Calculated properties

Calculations on NaBaSrO6I [F-43m] with HSEsol yield an electron band mass of 0.46 mₑ.

Calculations on a neutral Co vacancy in Fe2Co [I4/mmm] (27-atom cell) with DFT (PBEsol) yield an electronic density of states near the Fermi level (within about 0.4 eV) of 0.725 states/eV per atom, a spin polarisation in the vicinity of the Fermi level of -36.46 %, a net μ$_{spin}$ per cell of 60.79 μB and a largest single-site spin moment (m$_{max}$) of 2.718 μB.